{"compound": "amorphous In-Ga-Zn oxide (In:Ga:Zn = 1:3:2)", "system": "Ga atom (bonded to 4 O; 3.96 Å from the defect) at interstitial H (charge +1; as a hydroxyl; nearest metals Zn at 2.3 Å, Ga at 2.3 Å, Zn at 2.8 Å, Ga at 2.9 Å and Ga at 3.0 Å)", "method": "r²SCAN", "remark": "not checked against measurements; a learned potential made the glass; includes a lasting rearrangement of the glass; without the cell's charged background, about 0.2 eV higher per unit of positive charge; with the core hole its sign may differ", "initial-state Ga 1s binding-energy shift (relative to its element's mean in the defect-free film) [eV]": 0.06, "initial-state Ga 1s binding-energy shift (relative to the same atom without the defect) [eV]": 0.12}